cubic Pb2HfTiO6 [#225], (001) biaxial strain, ε = -0.75% / PET-MAD-S 1.6+D3(BJ) (machine-learned potential) / energy relative to the unstrained cell: 1.700 meV/atom / mean in-plane stress, positive in tension: -2.821 GPa
monoclinic WTi3O8 [#10], shear strain of +2.25% between the [010] and [001] directions / vdW-DF-cx / energy relative to the unstrained cell: 1.851 meV/atom / shear stress: 2.476 GPa